formula & space group & lab value & theory & result \\
\hline
rhombohedral Ag2 H2 Li3 & R$\bar{3}$m & - & vdW-DF3-opt2 & mass density 4.87 g/cm^3; decomposition energy (negative if stable) 40 meV/atom; electronic DOS g(E$_{F}$) 0.14 per eV per atom \\
hexagonal Al1 La2 & P6$_{3}$/mmc & - & r2SCAN meta-GGA & mass density 5.52 g/cm^3; decomposition energy (negative if stable) 46 meV/atom; E$_{coh}$ 4.10 eV per atom; electronic DOS g(E$_{F}$) 1.13 per eV per atom \\
hexagonal Nb6 Sn6 Y1 & P6/mmm & - & r2SCAN meta-GGA & mass density 8.11 g/cm^3; decomposition energy (negative if stable) -21 meV/atom; E$_{coh}$ 5.15 eV per atom; electronic DOS g(E$_{F}$) 0.17 per eV per atom \\
IrGeAs3 & P21 & - & r2SCAN meta-GGA & mass density 8.57 g/cm^3; E$_{coh}$ 4.19 eV per atom \\
tetragonal Ge2 Ir2 Sr1 & I4/mmm & - & r2SCAN meta-GGA & mass density 10.77 g/cm^3; decomposition energy (negative if stable) -108 meV/atom; E$_{coh}$ 5.48 eV per atom; electronic DOS g(E$_{F}$) 0.23 per eV per atom \\
hexagonal In4 Na1 Yb1 & P$\bar{6}$m2 & - & DFT (PBE) & mass density 6.66 g/cm^3; decomposition energy (negative if stable) 19 meV/atom; E$_{coh}$ 2.28 eV per atom; electronic DOS g(E$_{F}$) 0.60 per eV per atom \\
tetragonal lead tetrafluoride (PbF$_{4}$) & I4/mmm & density 6.7 g/cm³ (tetragonal, 298 K), cohesive energy 3.02 eV per atom (heats of formation) & r2SCAN meta-GGA & mass density 6.40 g/cm^3; decomposition energy (negative if stable) 20 meV/atom; E$_{coh}$ 3.31 eV per atom \\
rhombohedral K1 O2 Sm1 & R$\bar{3}$m & density 5.45 g/cm³ (α-NaFeO2 type, X-ray density) & r2SCAN meta-GGA & mass density 5.38 g/cm^3; decomposition energy (negative if stable) -130 meV/atom \\
Ti(SCN)2S & P1 & - & r2SCAN+rVV10 & mass density 2.12 g/cm^3; decomposition energy (negative if stable) 324 meV/atom; E$_{coh}$ 5.16 eV per atom \\
orthorhombic Cs2 P2 Si1 & Ibam & - & r2SCAN+rVV10 & mass density 3.65 g/cm^3; decomposition energy (negative if stable) -110 meV/atom; E$_{coh}$ 3.34 eV per atom \\
Li4Sr3Si2N6 & C2/m & - & r2SCAN meta-GGA & mass density 3.91 g/cm^3; decomposition energy (negative if stable) -17 meV/atom; E$_{coh}$ 4.39 eV per atom \\
TbPdIn & P-62m & - & r2SCAN meta-GGA & mass density 9.66 g/cm^3; decomposition energy (negative if stable) -37 meV/atom; electronic DOS g(E$_{F}$) 0.77 per eV per atom \\